{"formula": "MgIn2Te4", "sg": "I-4", "xc": "a model fitted to full electron-phonon transport (PBEsol, on bands fitted to HSE06's, with spin-orbit coupling)", "maximum p-type power factor (direction-averaged, from a model fitted to full matrix elements) [μW/(cm K²)]": 12}
{"formula": "Ta4Ga2C", "sg": "Pbam", "xc": "DFT (r2SCAN)", "shear elastic modulus [GPa]": 119, "Young modulus [GPa]": 298}
{"formula": "K2Te3", "sg": "Pnma", "xc": "r2SCAN+rVV10", "enthalpy of formation [eV atom⁻¹]": -0.86}
{"formula": "cubic ZrN", "xc": "DFT (r2SCAN)", "r.m.s. velocity on the Fermi surface [10⁵ m/s]": 10.59}